Computed values

Compound	Functional	Remark	Thermochemical onset at 0 K [eV]
the gas-phase dissociative electron attachment e⁻ + MoO2ClBr → MoO2Br + Cl⁻	r2SCAN-D4//ωB97X-D3(BJ)	not checked against measurements	0.81
the gas-phase ion-pair formation e⁻ + SiCpMe → SiCp⁺ + CH3⁻ + e⁻	B2GP-PLYP-D3(BJ)//ωB97X-D3(BJ)	not checked against measurements	7.89
gas-phase electron-impact dissociative ionization e + IrHF → IrF⁺ + H + 2e	B2GP-PLYP-D3(BJ)//ωB97X-D3(BJ)	not checked against measurements; a ground state's spin is unsure	12.25
the gas-phase dissociative ionization e⁻ + SnMe3(CH2SiMe3) → SnMe2(CH2SiMe3) + CH3⁺ + 2 e⁻	ωB97M-V//ωB97X-D3(BJ)	not checked against measurements	12.72
dissociative electron attachment to gas-phase ZrHCl yielding ZrH⁻ + Cl	PBE0-D3(BJ)//ωB97X-D3(BJ)	not checked against measurements	4.53
the gas-phase ion-pair formation e⁻ + WO2F2 → WO2F⁺ + F⁻ + e⁻	PBE0-D3(BJ)//ωB97X-D3(BJ)	not checked against measurements	12.55
gas-phase dissociative ionization e⁻ + SeMe(NCO) → Se(NCO) + CH3⁺ + 2 e⁻	r2SCAN-D4//ωB97X-D3(BJ)	not checked against measurements	12.56
gas-phase ion-pair formation e⁻ + Ta(NtBu)(NMe2)3 → Ta(NtBu)(NMe2)2⁺ + NMe2⁻ + e⁻	r2SCAN-D4//ωB97X-D3(BJ)	not checked against measurements	9.18